Simulation summary

Crystal  Space group  System  Functional  V/N [Å^3/atom]
GST  Cm, monoclinic  (001) plane strained biaxially by -3%  MACE-MPA-0 (machine-learned potential)  31.3